DFT results

We ran HSE06 on ordered Ba0.5Sr0.5O2 (P-1) (m/n superlattice, m = 2, n = 2) and found that its mean distance from Ba to its 8 nearest neighbours is 2.734 Å.